Simulation summary

We ran mTASK on orthorhombic lithium pertechnetate (LiTcO₄) (space group Cmcm) and found that its strong optical absorption onset E_onset at 10 μm⁻¹ is 4.594 eV, its R at 589 nm is 11.08 %, its n at 589 nm is 1.998, its imaginary part of the refractive index at 589 nm is 0.000, its n at 193 nm is 0.781 and its imaginary part of the refractive index at 193 nm is 0.609.